## o-HfO₂ (space group Pca2₁, #29), nearest-neighbor Sc_Hf–Hᵢ pair, charge -1, spin 1/2, about C1 symmetry, nucleus: O with 4 Hf at 2.11 to 2.27 Å, 2.7 Å from the atom with the most spin
PBEsol on HSE06 geometries results
remark: this charge is never the stable one; the electron may be partly the host's own; the sign means little, as η is near 1
¹⁷O quadrupole coupling constant: -1.10 MHz

## W atom inserted into amorphous Zr₂Al₂O₇, averaged over the lowest-energy site in each cell
DD-PBE0 on r2SCAN geometries results
remark: not checked against measurements; a learned potential made the glass
(6+/5+) thermodynamic transition level above the valence band edge: 2.58 eV
(5+/4+) thermodynamic transition level above the valence band edge: 3.37 eV
(4+/2+) thermodynamic transition level above the valence band edge: 3.84 eV
(2+/+) thermodynamic transition level above the valence band edge: 4.28 eV

## SiO₂ on (110)-oriented Si, interstitial H (charge +1; 0.1 Å into the amorphous SiO2 from the interface; nearest its centre are H at 0.0 Å, Si at 1.5 Å and O at 2.4 Å) in a stack
PBEsol on HSE06 geometries results
remark: atoms' shifts narrowly missed their lab check; one small model of the interface; atoms move off their sites
change in initial-state Si 2p binding energy caused by the defect at one atom 2.9 Å from its centre: 1.23 eV
change in initial-state O 1s binding energy caused by the defect at one atom 3.0 Å from its centre: 0.33 eV
change in Si 2p binding energy on introducing the defect (initial-state model, 2-atom average at 3.1 Å from the defect centre): 0.36 eV
change in initial-state O 1s binding energy caused by the defect at one atom 3.3 Å from its centre: 0.92 eV
change in initial-state Si 2p binding energy caused by the defect at one atom 3.3 Å from its centre: 0.29 eV
change in initial-state Si 2p binding energy caused by the defect at one atom 3.4 Å from its centre: 0.34 eV

## Si (space group Fd3̄m, #227), Mo_Si at the 30° Shockley partial, Burgers vector 1/6⟨112⟩, line along ⟨110⟩, glide plane (111), core structure: glide set, with its core atoms paired along the line, one defect per 15.4 Å of line
HSE06 on r2SCAN geometries results
remark: the same calculation in r2SCAN missed its lab check
binding energy to the dislocation (positive = attractive) at a Fermi level 0.16 eV above the VBM: 0.75 eV
binding energy to the dislocation (positive = attractive) at a Fermi level 1.11 eV above the VBM: 0.83 eV

## zinc-blende InP, nearest-neighbor Se_P–V_In pair, charge -1, spin 1/2, about Cs symmetry, nucleus: P with 4 In at 2.56 to 2.58 Å, 4.06 Å from the atom with the most spin, mean of 2 alike
DD-PBE0 on HSE06 geometries results
spin-up minus spin-down electron count in the atom's Voronoi cell: 0.045 electrons

## elementary step SiClCH₃* → CH₃* + SiCl* on Ti₅Si₃(0001) with mixed Si/Ti termination
harmonic transition-state theory on optB88-vdW//rev-vdW-DF2 results
remark: the same calculation in rev-vdW-DF2 missed its lab check on barriers; the program warned about an electronic state
log10 of the forward rate coefficient in s⁻¹ at 200 °C: 0.2
log10 of the forward rate coefficient in s⁻¹ at 300 °C: 2.6
log10 of the forward rate coefficient in s⁻¹ at 400 °C: 4.3
log10 of the backward rate constant in site⁻¹ s⁻¹ at 300 °C and unit coverages: 1.0

## m-ZrO₂ (space group P21/c) with substitutional Sc at 6.25% of cation sites and H at 3.12% of anion sites, fully relaxed, single Zr₃₀Sc₂O₆₂H₂ SQS
DFT (LDA) results
remark: not checked against measurements
energy relative to the polar orthorhombic Pca2_1 phase: -44.2 meV per formula unit

## a-InGaZnO (In:Ga:Zn = 2:1:2), Ga atom (bonded to 4 O; to 5 O without the defect; 1.89 Å from the defect) at an O vacancy (charge +2; the missing O was bonded to 1 In, 1 Ga and 1 Zn; nearest metals Ga at 1.9 Å, Zn at 2.0 Å, In at 2.6 Å, Ga at 3.3 Å and Ga at 3.3 Å)
LAK on r2SCAN geometries results
remark: such values missed their lab check; a learned potential made the glass; includes a lasting rearrangement of the glass
⁷¹Ga C_Q: 20.8 MHz